Computed values

r²SCAN+U and HSE06 run on BaMo2O2(P2O7)2 in P21/c finished: highest polar longitudinal frequency = 1301 cm-1
r2SCAN run on Ba2SrO3 in Immm finished: highest polar longitudinal frequency = 433 cm-1
r2SCAN run on Sr5CaAl2O8F2 in Fmm2 finished: highest polar longitudinal frequency = 832 cm-1
r²SCAN and r²SCAN+rVV10 run on LaAgSeS in R-3m finished: highest polar longitudinal frequency = 298 cm-1